ZnSiO3 [R32]
functional: PBEsol
static permittivity: 18

K2CdSnS4 [C2], ε_[010] = +1.6%, uniaxial
functional: r²SCAN
static permittivity: 9